DFT results

VTi3C2P2 (space group P3m1), neutral vanadium-on-Ti antisite (site 3 of 3), periodic cell with 32 atoms by DFT-HSE06 -> density of electronic states g(E) within roughly 0.4 eV on either side of the Fermi level 0.304 states/eV per atom